Simulation summary

## chalcopyrite CdSnP2 (space group I-42d), Ni substituting for Cd, 10% Ni
HSE06 results
remark: doubtful
theoretical widest gap near the Fermi level: 0.477 eV
measured: undoped CdSnP2 (I-42d): band gap 1.14 eV

## MgCN2 (space group R-3m)
HSE06 results
theoretical widest gap near the Fermi level: 5.083 eV
theoretical gap between filled and empty levels: 5.083 eV

## InAl3Sb4 (space group I-42m), As substituting for Sb, 25% As
PBEsol results
theoretical widest gap near the Fermi level: 0.806 eV
theoretical gap between filled and empty levels: 0.806 eV

## SnS2 (space group Fd-3m), Si replacing Sn, 25% Si doping
r2SCAN results
theoretical widest gap near the Fermi level: 1.182 eV
theoretical gap between filled and empty levels: 1.182 eV
measured: undoped SnS2 (P-3m1): band gap 2.17 eV